First-principles data

cubic Sc2O3 (space group Ia-3), interstitial Ni | HSE06 (remark: a lower state may be missing; this method missed its lab check on levels) | ZPL energy for hole capture by the +1 charge state 3.24 eV | E$_{rel}$ (h⁺ capture at q = +1) 1.29 eV | avg. phonon energy (h⁺ capture at q = +1) 65 meV | Huang–Rhys factor (lower bound) for hole capture in the +1 charge state 19.9 | ΔE$_{b}$ (classical, nonradiative hole capture, q = +1) 0.74 eV | vertical emission energy for radiative hole capture by the +1 state 1.95 eV
LiNbO3-type lithium metatantalate, C in an interstitial position | r2SCAN with HSE06 band edges (remark: a lower state may be missing) | ZPL energy for hole capture by the -1 charge state 4.11 eV | E$_{rel}$ (h⁺ capture at q = -1) 1.15 eV | avg. phonon energy (h⁺ capture at q = -1) 89 meV | Huang–Rhys factor (lower bound) for hole capture in the -1 charge state 13.0 | ΔE$_{b}$ (classical, nonradiative hole capture, q = -1) 1.90 eV | emission bandwidth at 300 K for hole capture by a center of charge -1 0.78 eV
MgAl2O4 spinel (space group Fd-3m), Nb on Mg's site | HSE06 | ZPL energy for hole capture by the +1 charge state 3.81 eV | E$_{rel}$ (h⁺ capture at q = +1) 1.25 eV | avg. phonon energy (h⁺ capture at q = +1) 91 meV | Huang–Rhys factor (lower bound) for hole capture in the +1 charge state 13.8 | ΔE$_{b}$ (classical, nonradiative hole capture, q = +1) 1.30 eV | vertical emission energy for radiative hole capture by the +1 state 2.56 eV
galena (lead monosulfide), W substitutional on Pb | r2SCAN+rVV10 with HSE06 band edges (remark: a charge may not be stable; this method missed its lab check on levels) | ZPL energy for electron capture by the +4 charge state 0.43 eV | reorganization energy for electron capture by the q = +4 defect 0.16 eV | full width at half maximum of the emission band at 300 K for electron capture at charge +4 0.21 eV
ZrSiO4 (space group I41/amd), Er on Si's site | r2SCAN with HSE06 band edges + a polaron self-interaction correction (remark: this method missed its lab check on levels) | ZPL energy for electron capture by the 0 charge state 4.54 eV | reorganization energy for electron capture by the q = 0 defect 1.50 eV | average phonon energy ⟨ħω⟩ for electron trapping at a defect of charge 0 81 meV | classical barrier for nonradiative electron capture in the 0 charge state 1.54 eV | full width at half maximum of the emission band at 300 K for electron capture at charge 0 0.86 eV
ZnMgSe$_{2}$ (space group P$\bar{4}$m2, no. 115), Sn substitutional on Mg, alloy with ordered site occupancies | r2SCAN+rVV10 with HSE06 band edges | ZPL energy for electron capture by the +2 charge state 1.57 eV | reorganization energy for electron capture by the q = +2 defect 0.54 eV | average phonon energy ⟨ħω⟩ for electron trapping at a defect of charge +2 24 meV | lower bound on the Huang–Rhys factor S for electron capture in charge state +2 22.5 | classical barrier for nonradiative electron capture in the +2 charge state 0.50 eV | full width at half maximum of the emission band at 300 K for electron capture at charge +2 0.41 eV
lead zirconate titanate 50/50 (space group R3m, no. 160), Nb substitutional on Pb, Wyckoff 3a site, 9-fold coordinated by O, mean neighbour distance 2.77 Å | DD-RSH-CAM (remark: a lower state may be missing) | ZPL energy for hole capture by the +2 charge state 2.56 eV | E$_{rel}$ (h⁺ capture at q = +2) 1.17 eV | avg. phonon energy (h⁺ capture at q = +2) 68 meV | ΔE$_{b}$ (classical, nonradiative hole capture, q = +2) 0.41 eV | vertical emission energy for radiative hole capture by the +2 state 1.39 eV | emission bandwidth at 300 K for hole capture by a center of charge +2 0.71 eV